Calculated properties

Compound; Space group; System; Method; Remark; Result
the gas-phase dissociative ionization e⁻ + TaCl5(PH3) → TaCl4(PH3) + Cl⁺ + 2 e⁻; -; -; CCSD(T)//ωB97X-D3(BJ); not checked against measurements; 0 K thermochemical limit for the reaction 16.55 eV
gaseous Sb(N(CH3)2)2(NH2NH); -; -; ωB97X-D3(BJ); -; dipole moment 1.32 D
AlH2(dmap) adsorbed on Ni(111); -; dmap: 1-dimethylamino-2-propoxide; rev-vdW-DF2; "this method missed its lab check; some starts fell apart, so it may be short-lived"; "surface binding energy of the adsorbate, Eb (negative if bound) -2.38 eV; energy of formation from Al(s), CH4(g), H2O(g), NH3(g) and H2(g) 1.35 eV"
β-Si3N4(0001) surface terminated with 6.0 F and 6.0 NH per nm²; -; "etch step (*N)2SiF2 + Cl(g) → (*N)SiClF2 + *N• (Cl• breaking the Si-N back bond, from the Si side; once the site has reacted with 1 HF; the site also has a dative bond to *NH2), 1.50 nm² cell"; HSE06-D3(BJ)//r2SCAN+rVV10 with a CCSD(T) cluster correction; "not checked against measurements; the gas has taken charge in one state, which semilocal DFT tends to put too low; without the halogen atom's spin-orbit coupling"; ΔE_ads before reaction (negative if bound) 0.05 eV
(110) face of bare tungsten; -; ordered monolayer of the carboxylic acid C7HF5O2 (R-COOH → RCOO* + ½ H2, R = pentafluorophenyl); optB88-vdW on rev-vdW-DF2 geometries; "not checked against measurements; a small difference, which magnifies errors; at one density or more, a carboxylate has bent over, and binds through its carbon too"; "differential reaction energy per molecule from 2.83 to 3.54 molecules/nm² (negative = favorable) -3.5 eV; differential reaction energy per molecule from 3.54 to 4.04 molecules/nm² (negative = favorable) -3.3 eV"
non-crystalline InGaZnO4 carrying 6.9 OH per nm² of surface; -; "surface O atom (bonded to Ga, and to W of the adsorbate; 0.2 Å below the adsorbate-free surface's top heavy atom; one of 2 alike) beside the adsorbed product of the step O-H* + O-WF5* → (O)2WF4* + HF (earlier: WF6 binds at O-H and loses F as HF), coverage 0.86 per nm²"; HSE06 ΔSCF on r2SCAN+rVV10 geometries; "its lab check passed, but had no case like this; one small patch, and a learned potential made the glass; the surface is metastable, as it has a lower form; the product may have lower forms"; "O 1s core-level binding energy (CLBE, from the surface's pre-adsorption vacuum level, aligned to one measured peak) 536.77 eV; O 1s BE shift from the substrate signal 2.24 eV"
clean (111) surface of copper; -; "C atom (in C3H9Si; bonded to 3 H and Si; one of 3 alike) of the adsorbed product of the step SiHMe3 → SiMe3* + H*, coverage 1.14 per nm²"; PBEsol ΔSCF on r2SCAN+rVV10 geometries; "not checked against measurements; the product may have lower forms"; core-level C 1s binding-energy shift (relative to C bonded to 3 H and Si in gaseous SiHMe3, after adding the adsorbate-free surface's work function) -1.49 eV
amorphous Ga-Zn oxide (Ga:Zn = 5:1); -; Ga atom (bonded to 5 O at 1.87 to 2.16 Å), defect-free, quenched sample 4; HSE06 on r2SCAN geometries; "such values missed their lab check; a learned potential made the glass"; ⁷¹Ga quadrupolar coupling constant C_Q -17.6 MHz
wurtzite GaN; P63mc; Ag on Ga's site, charge +1, spin 3/2, about C3v symmetry, nucleus: N with 3 Ga at 1.95 to 1.96 Å and 1 Ag at 2.14 Å, 2.14 Å from the atom with the most spin, mean of 4 alike; PBEsol on HSE06 geometries; -; "a_iso(¹⁴N) 5.42 MHz; nitrogen-14 anisotropic hyperfine parameter (A∥ − a)/2 4.90 MHz; quadrupolar coupling constant CQ for nitrogen-14 1.52 MHz; net spin within the atom's Voronoi cell 0.400 electrons"
Sn–O bond cleavage in Sn(OH)2F-OSn(OH)3 (a cluster model of SnO2) by HF in aqueous solution; -; 3 further explicit waters, etchant at 1 mol/L, a path on which the metal first binds the new group; ωB97M-V/C-PCM//B3LYP-D4; "this method missed its lab check; includes the metal's uptake of water; the metal may hold too few waters; forms with a further bridge, which can be much lower, were left out"; "Gibbs free energy change from the separated reactants to the bond-intact intermediate bearing a new non-water ligand on the metal center at 25 °C -144.1 kJ/mol; Gibbs free energy of TS2 (Sn–O bond cleavage with H transfer) relative to the separated reactants at 25 °C -87.3 kJ/mol"
the reaction SiH3N(CH3)2* → SiH2N(CH3)2* + H* on Si-terminated MnP-type RhSi(011) (axes b < a < c) precovered with 20.2 Rh per nm²; -; 1.58 nm² cell; r2SCAN+rVV10//rev-vdW-DF2; "the same calculation in rev-vdW-DF2 missed its lab check on clean surfaces' barriers; the path may rise further; only an estimate, as no saddle converged; a reactant or product has no intact minimum"; ETS − E(gas-phase reactant) -0.66 eV
wurtzite ZnO with Li on 25% of the cation sites and Al on 25% of the cation sites; -; stress-free, one quasi-random Zn24Li12Al12O48 cell, uniform polarization reversal through the layered hexagonal structure; DFT-LDA; "the same calculation in r2SCAN+rVV10 missed its lab check; real films switch at far lower fields"; "intrinsic coercive field from max. dE/dP along the path, forward switching 13.7 MV/cm; intrinsic coercive field from the maximum slope of the switching path, backward 14.2 MV/cm"